amorphous SiOCN with 11% H (modelled as Si40O40N18C10H14), one H2O molecule, at one cell's bottleneck, in a ring of 10 Si, 3 C, 2 N and 5 O atoms, centred 2.29 Å from the nearest atom of the undisturbed glass, closest contact H to O 1.59 Å, at the transition state by r2SCAN+rVV10 (remark: the glass is a bond-switching model; for the intact gas, which may also react with the glass) → harmonic vibrational frequency of the guest's highest mode with the glass atoms frozen 3820 cm-1, 2nd highest guest harmonic frequency in the frozen-host approximation 3570 cm-1, rigid-host harmonic frequency ω of guest mode 3 (in descending order of frequency) 1560 cm-1, 4th highest harmonic vibrational wavenumber of the guest in the rigid glass 730 cm-1, 5th highest harmonic vibrational wavenumber of the guest in the rigid glass 440 cm-1, 6th highest harmonic vibrational wavenumber of the guest in the rigid glass 370 cm-1
P21/c monoclinic HfO2 with cation-site Y (6.25%) and anion-site F (3.12%), relaxed lattice parameters and positions (zero stress), one Hf30Y2O62F2 SQS, no configurational averaging by r2SCAN+rVV10 → average low-frequency dielectric constant at constant strain 17.0, smallest principal component of the clamped static dielectric tensor 14.1, intermediate principal value of the clamped static dielectric tensor 17.8, highest principal component of the static clamped-strain permittivity 19.0